{"compound": "bare monoclinic HfO2(-111)", "system": "reaction SiH3(NiPr2) → SiH3* + NiPr2* (dissociative adsorption), 1.31 nm² cell", "method": "r2SCAN+rVV10", "remark": "charges from the smooth valence density", "AIM charge of the reacting Hf atom in the transition structure [e]": 2.66, "AIM charge of the reacting O atom in the transition structure [e]": -1.49, "AIM charge of the reacting Si atom in the transition structure [e]": 2.76, "AIM charge of the reacting N atom in the transition structure [e]": -1.25}